Computed values

non-crystalline In-Zn oxide of metal composition In:Zn = 1:5, Zn atom (bonded to 4 O; 3.19 Å from the defect) at an O vacancy (charge +2; the missing O was bonded to 3 In and 1 Zn; nearest metals In at 2.3 Å, In at 2.4 Å, In at 2.7 Å, Zn at 2.8 Å and Zn at 3.2 Å) | r²SCAN (remark: not checked against measurements; a learned potential made the glass; without the cell's charged background, about 0.2 eV higher per unit of positive charge; with the core hole its sign may differ) | ΔEB(Zn 1s, initial state) with respect to the pristine-film Zn average 0.16 eV | initial-state Zn 1s core-level shift (CLS) from the same atom's binding energy in the pristine structure -0.02 eV